DFT results

Q: What does ωB97M-V//r2SCAN+rVV10 give for the ligand transfer F* + TiBr4 → Br* + TiFBr3, which hands Br to a top La atom (originally bonded to 9 F) on LaF3(0001) (1.33 nm² cell) (remark: not checked against measurements)?
A: The adsorption energy before reaction (negative if bound) is -1.35 eV.

Q: What does rev-vdW-DF2 give for the reaction Rh(CH2CHCHCH2)(Cp)* → Rh(CH2CHCHCH)(Cp)* + H* on Rh(100) (remark: this method missed its lab check; an adsorbate's ring lies on the surface, and has nearly left its metal; it probably has a faster way to split)?
A: The activation energy from the adsorbed reactant is 0.69 eV.

Task: estimate the DFT (r2SCAN) result for a Ru_{i} center in ordered Mg0.125Zn0.875Se (space group F-43m, No. 216) (atomically ordered alloy).
Answer: Q_Bader(Ru), q = +2 0.40 e, Q_Bader(Ru), q = +1 0.24 e and Q_Bader(Ru), q = 0 0.08 e

Q: What does r2SCAN + a Boltzmann size-effect model give for ScPtGa (space group Pnma, No. 62) (monocrystalline with (101) top facet, current flow in the plane of that facet and normal to [010], zero surface specularity) (remark: not checked against measurements; its bulk resistivity comes from a calculation that missed its lab check)?
A: The electrical resistivity as a 5 nm thin film at 295 K is 57.3 μΩ-cm, the electrical resistivity as a 10 nm thin film at 295 K is 45.1 μΩ-cm and the electrical resistivity as a 20 nm thin film at 295 K is 38.9 μΩ-cm.

Q: What does rev-vdW-DF2//r2SCAN+rVV10 give for the reaction OH* + H2O2 → OOH* + H2O (surface group's replacement) on hydroxylated (0001) surface of wurtzite-type ZnO, bearing 5.6 bridging OH groups per square nanometre (1.08 nm² slab cell) (remark: not checked against measurements; the polar slab has an unscreened field)?
A: The adsorption energy before reaction (negative if bound) is -1.47 eV.

Task: estimate the LAK on r2SCAN geometries result for an O atom (bonded to 3 Ga at 1.87 to 1.88 Å) in a-InGaO (In:Ga = 1:5) (quenched, defect-free, sample ID 3) (remark: such values missed their lab check; a learned potential made the glass).
Answer: ¹⁷O quadrupole coupling constant (C_Q) 5.77 MHz

Q: What does r2SCAN with semicore states give for an O atom (bonded to 1 In, 1 Ga and 2 Zn at 1.87 to 2.15 Å) in amorphous phase of In-Ga-Zn-O with 5:1:6 cation stoichiometry (quenched, defect-free, sample ID 5) (remark: such values missed their lab check; a learned potential made the glass)?
A: The ¹⁷O quadrupole coupling constant (C_Q) is 1.70 MHz.

Q: What does rev-vdW-DF2 give for ScBr3 adsorbed on Al/Sc-terminated Al3Sc(111) precovered with 5.2 C2H5 per nm² (1.16 nm² cell) (remark: this method missed its lab check on clean surfaces; it binds differently on the clean surface)?
A: The change in adsorption energy relative to the clean surface (positive = weaker binding) is 1.86 eV.

Q: What does RPBE//rev-vdW-DF2 give for the reaction Co(EtCp)* + H* → Co* + EtCpH* on Co/Si-terminated CoSi2(110) (EtCpH: 1-ethylcyclopentadiene) (remark: this method puts whole depositions too far uphill)?
A: The reaction energy with each species adsorbed separately is 0.03 eV.

Task: estimate the optB88-vdW//rev-vdW-DF2 result for AlH(CH3)2 adsorbed on the I-precovered Al-terminated θ-CuAl2(001) surface (6.8 I atoms/nm²) (simulation cell of 1.46 nm² in the surface plane) (remark: the same calculation in rev-vdW-DF2 missed its lab check on clean surfaces; the surface itself rearranges; an adsorbed state may be short-lived).
Answer: E_ad (negative = bound) -1.19 eV

Task: estimate the LAK on r2SCAN geometries result for an In atom (bonded to 6 O at 2.12 to 2.19 Å) in a-InGaO (In:Ga = 1:2) (quenched, defect-free, sample ID 6) (remark: such values missed their lab check, which had only other elements; a learned potential made the glass).
Answer: ¹¹⁵In nuclear quadrupole coupling constant (C_Q) 103 MHz

Q: What does hybrid DFT (HSE06) give for interstitial oxygen near the interface between amorphous HfO2 and the underlying amorphous Al2O3 (z = 1.8 Å into a-HfO2 (z = 0 at interface 1), bonding neighbors: q = +2, 2 Al + 1 O, and q = -2, 4 Al) (remark: one site in one model; the defect moves or rebonds away from this site; its depth differs with its charge; this method missed its lab check)?
A: The effective correlation energy U (negative for negative-U behavior), charge state +1 is -0.34 eV.

Task: estimate the PBEsol on r2SCAN+rVV10 geometries result for an unsupported (110) slab of rutile GeO2 (space group P42/mnm) containing 4 cation layers (2×1 supercell of 36 Å², on each face 1 O sites each replaced by 2 Cl) (remark: not checked against measurements).
Answer: surface energy per unit area (mean of both faces, relative to the crystal and free HCl and H2O at 0 K) 0.54 J/m², ΔE_f with respect to the bulk rutile (P42/mnm) phase and free HCl and H2O at 0 K 150.4 meV per cation, formation energy of the Cl-substituted slab from the clean slab and HCl with loss of H2O, per O replaced by 2 Cl (negative if favourable) -1.030 eV and unsigned vacuum potential jump ΔV_vac between opposite faces 0.00 eV

Q: What does optB88-vdW//rev-vdW-DF2 give for Ru(CH2CHCHCH2)(CO)3 on O-precovered Ru(0001) (10.1 O/nm²) (simulation cell of 1.59 nm² in the surface plane) (remark: the same calculation in rev-vdW-DF2 missed its lab check on clean surfaces; a ligand is bound by another atom than usual)?
A: The E_ad (negative = bound) is -1.47 eV and the change in adsorption energy relative to the clean surface (positive = weaker binding) is 2.53 eV.

Q: What does r2SCAN + harmonic transition-state theory on rescaled RPBE geometries and vibrations give for Br diffusing interstitially in cobalt metal (space group Fm-3m, No. 225) (ferromagnetic, on the way Br takes a site of Co and pushes that atom out, under 1 bar each of HBr and H2, as if the solution stayed dilute and no compound formed) (remark: not checked against measurements; the small cell strains the interstitial, raising its energy; the small cell strains the saddle, raising its energy; one saddle of the network is mostly a move of host atoms, with an assumed prefactor; this functional tends to overestimate metals' moments)?
A: The log10 permeability in atoms/(m·s) at 100 °C is -94.6, the log10 permeability in atoms/(m·s) at 400 °C is -44.9 and the log10 permeability in atoms/(m·s) at 800 °C is -21.6.

Q: What does hybrid DFT (HSE06) give for a vacant In site near the interface of HfO2 with In-terminated InAs(001) ((2 As, 3 O)-coordinated site in InAs, d = 0.2 Å from interface 2, lower cation-terminated (001) face in contact with HfO2) (remark: one site in one model; the defect moves or rebonds away from this site)?
A: The net spin moment of the cell at charge -2 is 1 μB, the shortest O–O internuclear distance across the vacancy with defect charge q = -2 is 2.54 angstrom and the max. Hirshfeld spin per atom (As, q = -2) is 0.20 μB.